DFT results

SiO$_{2}$ on the (0001) and (000-1) surfaces of 4H-SiC, Si atom (bonded to 4 C at 1.88 to 1.97 Å; bonded to the added C; 0.7 Å into the 4H-SiC from the interface at the Si face (0001) of 4H-SiC) at interstitial C (charge 0; 1.0 Å into the amorphous SiO2 from the interface at the Si face (0001) of 4H-SiC) in a stack
functional: HSE06 ΔSCF
remark: atoms' shifts narrowly missed their lab check; one small model of the interface; a bond of the stack has broken; the frozen core made Si's shifts 12% too large in test molecules
core-level Si 2p binding-energy shift (relative to the mean line inside the 4H-SiC without the defect): 0.19 eV

amorphous In-Ga mixed oxide with a molar In-to-Ga ratio of 1:5, O atom (bonded to 1 In and 2 Ga at 1.83 to 2.14 Å), non-defective cell, melt-quench realization 2
functional: r2SCAN
remark: such values missed their lab check; a learned potential made the glass
quadrupole coupling C_Q of ¹⁷O: 5.65 MHz
field-gradient asymmetry η: 0.48

gas-phase reaction Sn(iPr)(NMe2)3 + H2O → Sn(iPr)(NMe2)2(OH) + HNMe2
functional: ωB97M-V//PBE0-D3(BJ)
remark: not checked against measurements; the reactants first form a complex; the barrier from the reactants' complex may be much higher
activation enthalpy at 298 K (one step, from separated reactants): -0.7 kJ/mol
Gibbs energy of activation at 298 K and 1 bar (one step, from separated reactants): 48 kJ/mol
Gibbs energy of activation at 500 K and 1 bar (one step, from separated reactants): 79 kJ/mol
Gibbs energy of activation at 700 K and 1 bar (one step, from separated reactants): 109 kJ/mol

amorphous SiO2 with 4.1 OH per nm², O atom (bonded to Mo) of intact adsorbed MoOCl4, coverage 0.69 per nm²
functional: r²SCAN+rVV10
remark: one small patch, and a learned potential made the glass; the surface is metastable, as it has a lower form
bond length O-Mo: 1.65 Å
height above the adsorbate-free surface's top heavy atom: 3.9 Å

CH$_{3}$C(C)(CH$_{3}$)NH$_{2}$(ads) → CH$_{3}$C(C)(CH$_{2}$)NH$_{2}$(ads) + H(ads) on the Co(0001) surface
functional: harmonic transition-state theory on optB88-vdW//rev-vdW-DF2
remark: the same calculation in rev-vdW-DF2 missed its lab check on barriers; the barrier may be too low, as DFT didn't follow the whole path
log10 of the forward rate constant in s⁻¹ (200 °C): 0.4
log10 of the forward rate constant in s⁻¹ (300 °C): 2.5
log10 of the forward rate constant in s⁻¹ (400 °C): 4.0
log10 of the backward rate constant in s⁻¹ (300 °C, per site at unit coverages): 5.6

Mg at the coincidence interface of Rh(111) with O-terminated α-quartz SiO2(0001), substituting for Rh 0.8 Å from the interface plane, towards the SiO2, one solute atom per 0.81 nm², matched at 13:4 surface cells, rotated by 13.9°, SiO2 strained by -1.5% and -1.5%
functional: r2SCAN
remark: not checked against measurements; an idealized interface, with no sites tried inside the SiO2; a lower, rearranged form isn't counted; the solute relaxes over 1 Å off that site
segregation energy from a substitutional site in bulk Rh (negative if bound): -2.60 eV

adlayer of IrCp on Ir(111), lateral cell area: 1.03 nm²
functional: r²SCAN+rVV10//rev-vdW-DF2
remark: not checked against measurements; a forced packing, past saturation
mean formation energy per adsorbate (4.8 per nm², against Ir(s), CH4(g) and H2(g)): 6.48 eV

Ni(CO)4 adsorbed on Ni(111)
functional: optB88-vdW//rev-vdW-DF2
remark: the same calculation in rev-vdW-DF2 missed its lab check; some starts fell apart, so it may be short-lived
adsorption energy (negative if bound): -2.69 eV
formation energy (against Ni(s), CH4(g), H2O(g) and H2(g)): 5.08 eV